DFT results

formula & symmetry & case & theory & remark & result \\
\hline
pristine AlN(10$\bar{1}$0) & - & C atom (bonded to 3 H and N; one of 8 alike) of intact adsorbed Hf(NMe2)4, coverage 0.59 per nm² & r2SCAN+rVV10 & partly dissociated, with a bond stretched by over 18% & shortest C–H bond 1.09 Å; d$_{max}$(C–H) 1.10 Å; C-N bond distance 1.44 Å; height along the surface normal, measured from the adsorbate-free slab's topmost heavy atom 5.0 Å \\
near-interface O interstitial in SiO$_{2}$/Si(001) & - & 1.3 Å into the Si from interface 1, bonded to 2 Si at charge 0, Fermi level at the VBM of Si, against O2 molecules & HISS & one site in one model; the defect moves or rebonds away from this site; not checked against measurements & defect formation energy E$_{f}$ for q = 0 -4.36 eV \\
SiH$_{2}$I/Si-terminated TaSi$_{2}$(10$\bar{1}$2) with an Cl precoverage of 9.2 nm⁻² & - & 1.53 nm² cell & rev-vdW-DF2 & this method missed its lab check on clean surfaces; the surface itself rearranges; the layer rearranges into a higher form than its reference, and a lower one may exist; the layer has a lower arrangement that the search missed; may include a further rebuilding of the surface; the layer is metastable & formation energy relative to SiH$_{4}$(g), HI(g) and H$_{2}$(g) -0.32 eV; coverage-induced change in adsorption energy from the clean surface (positive if weaker) 1.45 eV \\
short-circuited TaN(111)/Hf$_{0.5}$Zr$_{0.5}$O$_{2}$(001)/TaN(111) capacitor with a polar Pca2_1 film and Ta-terminated electrodes & - & 8 cation planes thick, ordered alloy, rock-salt TaN strained to fit the film, abrupt single-domain model, polarization counted from cubic fluorite, with 1/2 O added for each outermost cation at its top interface & r2SCAN+rVV10 & not checked against measurements; an electrode reconstructed & shift in the average of the top and bottom electron barriers on switching the polarization from down to up -0.19 eV; areal energy difference ΔE/A (polarised up minus polarised down) 0.35 J m⁻²; V$_{top}$ for equally stable P↑ and P↓ states (first order) -0.28 V \\
wurtzite GaN & P63mc & Fe on Ga's site next to S on N's site, charge +1, spin 5/2, about C3v symmetry, nucleus: Fe with 3 N at 1.93 Å and 1 S at 2.29 Å, part of the defect and with the most spin & r2SCAN on HSE06 geometries & - & Voronoi atomic spin population ρ 3.921 electrons \\
α-cristobalite SiO$_{2}$(101) surface with 4.9 single silanol groups per nm² & - & band of the umbrella of CH3 bonded to N (6 modes per cell) at the reacting site after the step O-SiMe3* + Sn(NMe2)4 → O-Sn(NMe2)3* + SiMe3(NMe2) (earlier: SiMe3(NMe2) binds at O-H and loses NMe2 as HNMe2), 1.6 nm² cell & PBEsol & not checked against measurements; the product may have lower forms; rough, from few k-points & I$_{IR}$ per cell (in-plane, x + y) 14 km/mol \\
amorphous In-Ga-Zn oxide (In:Ga:Zn = 1:1:4) & - & O vacancy (charge +1; the missing O was bonded to 4 Zn; nearest metals Zn at 1.8 Å, Zn at 2.1 Å, Zn at 3.1 Å, Zn at 3.2 Å and In at 3.4 Å) & HSE06 on r2SCAN geometries & not checked against measurements; a learned potential made the glass; it may ionize in a larger cell; this form is never the stable one in HSE06 & RMS field spread σ$_{B}$ of the whole In, Ga and H EPR hyperfine pattern about its center of gravity 11.6 mT; RMS field spread σ$_{B}$ of the whole In, Ga and H EPR hyperfine pattern about its center of gravity (largest single-nucleus contribution excluded) 3.9 mT; participation ratio (PR) of the spin density as a fraction of a roughly 160-atom cell 0.047 \\
amorphous HfO2 with 6.7 OH per nm², then modified (OH replaced by F: 5.0 per nm²) & - & recoil ejection of HfF from the surface, kick along the outward normal to the group HfF as a whole with ligands that it shared with its neighbours, which has 5 Hf-O and 1 F-Hf bonds to the surface and whose Hf lies 4.36 Å below the highest atom, 1.19 nm² cell at 0 K, one trajectory after a recoil of 26.71 eV & r2SCAN molecular dynamics & may be off, as the trajectory didn't conserve energy well; a learned potential made the glass & potential energy change at 94.3 fs 12.26 eV; potential energy change at 112.3 fs 12.81 eV; potential energy change at 136.3 fs 14.39 eV; potential energy change at 157.3 fs 14.40 eV; potential energy change at 181.3 fs 13.27 eV; potential energy change at 211.3 fs 15.76 eV \\
perovskite BaTiO3 with 4 K for Ba and 4 Nb for Ti in 8 formula units & - & one quasi-random cell, stress-free, space group Cc, pseudocubic axes a ≤ b ≤ c, single domain at 0 K and fixed strain & r2SCAN+rVV10 with PBEsol's Born charges and ε∞ & this method missed its lab check; the cell is polar, so this may be a frozen ferroelectric's response & smallest principal static dielectric constant ε$_{s}$,min 81.4; intermediate principal static relative permittivity 184; largest eigenvalue of the static dielectric tensor 238 \\
adsorbate-free AlSb(110) & - & reaction GaCl3(g) → GaCl2* + Cl* (dissociative adsorption; GaCl2 goes to the Sb atom and Cl to the Al atom) at two bonded surface atoms (bare Al and bare Sb), 1.61 nm² cell & ωB97M-V//r2SCAN+rVV10 & r2SCAN+rVV10 missed its lab check on barriers; the saddle may be that of another motion & activation energy from the adsorbed state 0.53 eV; E$_{TS}$ relative to separated reactants -2.03 eV \\
rutile GeO2 & P42/mnm & S migration by the vacancy mechanism, path: the lowest for long-range travel, on O's site, paired with a vacancy of O, charge 0 & PBEsol & a rival form or path lies close; not checked against measurements & migration volume (positive if pressure raises the barrier) 16.4 Å³; slope of migration energy vs. tensile biaxial strain in the (001) plane -244 meV/%; smallest signed change in migration barrier per unit tensile strain over all orientations, uniaxial stress along [100] -73 meV/%; maximum strain derivative of the migration barrier over orientations, uniaxial stress along [100] (tensile strain positive) -49 meV/% \\
cubic ruthenium (Ru) & No. 225 & in tension along [210], other stresses relaxed & r2SCAN & past the first instability in r2SCAN & true tensile stress at 7.5% strain 27.2 GPa; true tensile stress at 10% strain 33.5 GPa; true tensile stress at 12.5% strain 38.2 GPa; true tensile stress at 15% strain 41.2 GPa; true tensile stress at 16.1% strain 41.4 GPa; true tensile stress at 17.5% strain 41.0 GPa \\
amorphous In-Ga-Zn oxide (In:Ga:Zn = 2:1:3) & - & O atom (of a hydroxyl; neighbours Zn at 2.00 Å (which has 4 O), In at 2.16 Å (6 O), In at 2.29 Å (5 O); H at 1.010 Å; 1.01 Å from the defect) at interstitial H (charge -1; as a hydroxyl; nearest metals Zn at 2.5 Å, Zn at 2.6 Å, Zn at 2.6 Å, Ga at 2.7 Å and In at 2.7 Å) & LAK on r2SCAN geometries & such values missed their lab check; a learned potential made the glass; it may ionize in a larger cell; metals trap two of the electrons, and in HSE06 such forms are almost never as stable as charge +1 & ¹⁷O quadrupole coupling C_Q (eQV_zz/h) -3.67 MHz; η$_{Q}$ 0.16 \\
amorphous In-Ga mixed oxide with a molar In-to-Ga ratio of 1:5 & - & O atom (bonded to 3 Ga at 1.87 to 2.03 Å), defect-free, quenched sample 8 & r2SCAN & such values missed their lab check; a learned potential made the glass & ¹⁷O quadrupole coupling C_Q (eQV_zz/h) 3.09 MHz; η$_{Q}$ 0.41 \\
CH$_{3}$CH$_{2}$CH$_{3}$* → CH$_{3}$CH$_{2}$CH$_{2}$* + H* on the Al-terminated Ni$_{2}$Al$_{3}$(10$\bar{1}$1) surface & - & - & RPBE//rev-vdW-DF2 & - & transition-state energy referenced to the vapour-phase reactant 1.32 eV \\
gaseous CoH(iPr-amd) & - & name: (N,N'-diisopropylacetamidinato)hydridocobalt & ωB97X-D3(BJ) & - & zero-point energy 6.813 eV \\
gaseous Sb(SMe)3 & - & name: tris(methanethiolato)antimony & ωB97M-V//ωB97X-D3(BJ) & - & S 3p weight in the hole orbital created by vertical ionization 66 %; Sb 5p weight in the hole orbital created by vertical ionization 20 %; Sb 5s weight in the hole orbital created by vertical ionization 8 %; rms radius of the hole orbital for vertical ionization 2.4 Å \\
fluorinated wurtzite ZnO(10$\bar{1}$0) with 11.9 F/nm² & - & ligand transfer F* + SiF3Cl → Cl* + SiF4, which hands Cl to a top Zn atom (originally bonded to 4 F and 1 O), 1.34 nm² cell & HSE06-D3(BJ)//r2SCAN+rVV10 & not checked against measurements; other bonds change too; the surface is metastable, as it has a lower form & final-state energy before desorption, relative to the separated reactants -0.80 eV \\
F/Ge(110) at a coverage of one F on every top-layer Ge atom & - & etch step (*Ge)(*GeF)GeF2 + H2O(g) → (*Ge)GeF2(OH) + *GeHF (H2O breaking the Ge-Ge chain bond; once the site has reacted with 1 F2), 1.36 nm² cell & RPBE//r2SCAN+rVV10 & r2SCAN+rVV10 missed its lab check on barriers & activation energy from the adsorbed state 1.39 eV; TS energy relative to isolated reactants 1.17 eV; reverse activation barrier 0.63 eV \\
aqueous cleavage of the Si-P bond of SiH2(OH)-PH2 (a cluster model of phosphorus-doped silicon) by acid hydrolysis with H3O⁺ & - & 3 further explicit waters, etchant at 1 mol/L, direct path with no adduct & LC-ωPBE-D3(BJ)/SMD//B3LYP-D4 & this method missed its lab check; probably too high, as the hydronium must stay beside the bond & G$_{rel}$ of the reactant complex (RC) at 25 °C, with the infinitely separated reactants set to zero 36.5 kJ/mol; ΔG‡ of the first step (H transfer) measured from the separated reactants at 25 °C 70.6 kJ/mol; G$_{rel}$ (intermediate, scissile bond intact, 25 °C, zero at separated reactants) 52.0 kJ/mol; relative Gibbs energy of the post-reaction complex (25 °C, separated reactants as zero) -30.1 kJ/mol \\
rhombohedral barium titanate & - & magnesium substitutional on titanium & r2SCAN with HSE06 band edges + a polaron self-interaction correction & a charge may not be stable & ZPL energy for electron capture by the -1 charge state 3.31 eV; reorganisation energy λ for electron capture by a centre of charge -1 0.99 eV; average phonon energy for electron capture in charge state -1 55 meV; Huang–Rhys factor S (lower bound, electron capture, q = -1) 18.1; classical barrier for nonradiative electron capture in the -1 charge state 1.37 eV; emission bandwidth at 300 K for electron capture by a center of charge -1 0.62 eV \\
hydroxylated α-Al2O3(0001), with 15.3 bridging OH per nm² & - & reaction O-Si(OEt)3* + H2O → O-Si(OH)(OEt)2* + EtOH (co-reactant's ligand exchange; following O-H* + Si(OEt)4 → O-Si(OEt)3* + EtOH; the grafted Si is bonded to one O of the surface), 1.37 nm² cell & r2SCAN+rVV10 & - & highest occupied orbital energy E$_{HOMO}$ of the unreacted slab (vacuum level at zero) -5.30 eV; lowest unoccupied energy level of the starting slab with respect to vacuum -0.42 eV; change in outward dipole moment per cell from the initial surface to the transition state -0.41 e Å \\
Rh(211) surface step H$_{2}$O(a) → OH(a) + H(a) (1.7 MeCp/nm² preadsorbed) & - & 1.78 nm² cell & harmonic transition-state theory on optB88-vdW//rev-vdW-DF2 & the same calculation in rev-vdW-DF2 missed its lab check on clean surfaces' barriers; the layer has a lower arrangement that the search missed; counts from the reactant's rearranged layer; any barrier to entering the layer is left out & log10(s$_{r}$) at 300 °C, with s$_{r}$ the reactive sticking coefficient without blocking by the layer -2.4 \\
amorphous Ga-Zn mixed oxide with a molar Ga-to-Zn ratio of 1:5 & - & Ga atom (bonded to 4 O; 2.92 Å from the defect) at interstitial H (charge +1; as a hydroxyl; nearest metals Zn at 2.3 Å, Zn at 2.3 Å, Zn at 2.4 Å, Zn at 2.6 Å and Zn at 2.9 Å) & r2SCAN & not checked against measurements; a learned potential made the glass; without the cell's charged background, about 0.2 eV higher per unit of positive charge; with the core hole its sign may differ & Ga 1s BE shift (initial state only) vs. mean Ga BE of the defect-free film 0.03 eV; initial-state ΔBE(Ga 1s) vs. the same atom without the defect 0.26 eV \\